r²SCAN+rVV10 run on C₂₀H₁₈O₂ in P1̄ finished: mean Bader basin volume (C) = 9.9 Å³, mean Bader basin volume (H) = 6.3 Å³, mean Bader basin volume (O) = 15.8 Å³
r2SCAN run on intermetallic MgZr₂Ga₂ in P4/mbm finished: mean Bader basin volume (Mg) = 7.1 Å³, mean Bader basin volume (Zr) = 18.3 Å³, mean Bader basin volume (Ga) = 26.4 Å³
r2SCAN run on intermetallic Sc₂PdIn in P4/mmm finished: mean Bader basin volume (Sc) = 12.0 Å³, mean Bader basin volume (Pd) = 28.1 Å³, mean Bader basin volume (In) = 28.4 Å³
r2SCAN run on intermetallic HfNb₃Co₈ in R3m finished: mean Bader basin volume (Hf) = 13.1 Å³, mean Bader basin volume (Nb) = 14.5 Å³, mean Bader basin volume (Co) = 12.6 Å³
r²SCAN+rVV10 run on cesium potassium silver iodide CsKAgI₃ in P2₁/m finished: mean Bader basin volume (Cs) = 39.9 Å³, mean Bader basin volume (K) = 22.2 Å³, mean Bader basin volume (Ag) = 23.7 Å³, mean Bader basin volume (I) = 54.6 Å³
r2SCAN run on rubidium sodium holmium fluoride Rb₂NaHoF₆ in I4/m finished: mean Bader basin volume (Rb) = 25.4 Å³, mean Bader basin volume (Na) = 7.8 Å³, mean Bader basin volume (Ho) = 12.6 Å³, mean Bader basin volume (F) = 16.5 Å³
r2SCAN run on CsCr5Se8 in C2/m finished: mean Bader basin volume (Cs) = 34.5 Å³, mean Bader basin volume (Cr) = 10.8 Å³, mean Bader basin volume (Se) = 28.2 Å³
r2SCAN run on intermetallic Sc₄RuIn in C2/c finished: mean Bader basin volume (Sc) = 15.2 Å³, mean Bader basin volume (Ru) = 31.9 Å³, mean Bader basin volume (In) = 44.5 Å³
r2SCAN run on SrCaMgZn in F-43m finished: mean Bader basin volume (Sr) = 22.9 Å³, mean Bader basin volume (Ca) = 18.0 Å³, mean Bader basin volume (Mg) = 38.5 Å³, mean Bader basin volume (Zn) = 41.9 Å³
r2SCAN run on intermetallic Ni₆IrZn₅ in Immm finished: mean Bader basin volume (Ni) = 11.5 Å³, mean Bader basin volume (Ir) = 17.1 Å³, mean Bader basin volume (Zn) = 11.0 Å³
r2SCAN run on ZnSn(SO4)3 in R3c finished: mean Bader basin volume (Zn) = 8.3 Å³, mean Bader basin volume (Sn) = 9.6 Å³, mean Bader basin volume (S) = 3.5 Å³, mean Bader basin volume (O) = 16.0 Å³
r2SCAN run on intermetallic MgAg₄Ga₂ in Fddd finished: mean Bader basin volume (Mg) = 7.1 Å³, mean Bader basin volume (Ag) = 20.6 Å³, mean Bader basin volume (Ga) = 18.0 Å³